First-principles data

formula & case & method & remark & result \\
\hline
phosphosilicate glass (PSG) with P:Si = 1:8 (Si$_{32}$P$_{4}$O$_{74}$ model) & reaction P-O + HF → P-F + H-O of one molecule with one P-O bond, product of attack on P bonded to 4 O at one representative 1.57 Å bond, leaving O bonded to 1 P and 1 Si, 132° bond angle at that O & r2SCAN+rVV10 & the glass is a bond-switching model & distance from the attacked P to the leaving O 2.89 Å; distance from the attacked P to the molecule's F 1.55 Å; distance from the molecule's F to the transferred H 3.94 Å; distance from the leaving O to the transferred H 0.98 Å \\
B/P co-doped amorphous silica (3 B and 2 P per 14 Si, Si$_{28}$B$_{6}$P$_{4}$O$_{75}$ supercell) & reaction P-O + NH3 → P-NH2 + H-O of one molecule with one P-O bond, at one 1.58 Å bond picked as typical, with the attacked P bonded to 4 O, and the leaving O to 1 B and 1 P at an angle of 140° to the bond, at the transition state & r2SCAN+rVV10 & the glass is a bond-switching model; other bonds change too & distance from the attacked P to the leaving O 2.46 Å; distance from the attacked P to the molecule's N 1.75 Å; distance from the molecule's N to the transferred H 1.06 Å; distance from the leaving O to the transferred H 2.10 Å \\